DFT results

Compound & Symmetry & Case & Theory & Work function [eV] & expt. \\
\hline
ThGa2 & P6/mmm & (10-11) facet & DFT-PBE & 3.92 & - \\
LiNiIn2 & Fm-3m & (111) surface, no spin & r2SCAN+rVV10 & 3.48 & - \\
KTh2C2Te2 & C2/m & (20-3) facet & r2SCAN+rVV10 & 2.89 & - \\
NiPtGe & P4/nmm & (112) facet, no spin & DFT-r2SCAN & 4.94 & - \\
diamond cubic Si & Fd-3m & (110) surface & DFT-r2SCAN & 5.19 & work function 4.7 eV (single crystal, (110) face, clean reconstructed surface) \\
AcGaGe & P6/mmm & (10-12) facet & DFT-r2SCAN & 3.54 & - \\
ThSb2 & P4/nmm & (001) facet & DFT-PBE & 4.68 & - \\
Hf2Tl3C & P-3m1 & (0001) facet, another cut & r2SCAN+rVV10 & 3.91 & - \\
Th & Fm-3m & (110) surface & DFT-PBE & 3.06 & Th (Fm-3m): work function 3.38 eV (Richardson value, thermionic emission) \\
Li2BaGe & Pmmn & (011) facet & DFT-PBE & 2.01 & - \\
Pt2CdZn & P4/mmm & (102) facet & DFT-PBE & 4.79 & - \\
ThP2 & P21/m & (011) surface & r2SCAN+rVV10 & 2.96 & - \\
NiIn2 & Fm-3m & (110) facet, no spin & r2SCAN+rVV10 & 4.45 & - \\
Zr5Ga4 & P6_3/mcm & (10-12) facet & DFT-r2SCAN & 4.00 & - \\
Fe2TiSi & Fm-3m & (110) surface, no spin & DFT-r2SCAN & 4.42 & - \\
CrB-type VB & - & (131) facet & DFT-PBE & 3.81 & - \\
MgAgAs-type LuAuSn & - & (100) facet & r2SCAN+rVV10 & 3.82 & - \\
BaSrPdAg & Pmmn & (001) facet & DFT-r2SCAN & 2.00 & - \\
BaAg2Ge2 & I4/mmm & (112) facet & DFT-r2SCAN & 3.65 & - \\
β-Au2CuAl & - & (110) facet & DFT-r2SCAN & 4.93 & - \\
YNi & Pm-3m & (210) surface, no spin & DFT-PBE & 3.28 & - \\
CaZrNi4 & F-43m & (100) facet, no spin & DFT-r2SCAN & 3.36 & - \\
YAl2Si2 & P-3m1 & (01-12) facet & DFT-r2SCAN & 4.27 & - \\
TiP-type HfAs & - & (10-10) facet & DFT-r2SCAN & 4.08 & - \\